Computed values

KWO3 (space group Pm-3m) | PET-OMAD-S (machine-learned potential) | volume 12.1 Å³ per atom
Ta2NbAlCN3 (space group Pmm2, #25) | MACE-MPA-0 (machine-learned potential) | volume 10.6 Å³ per atom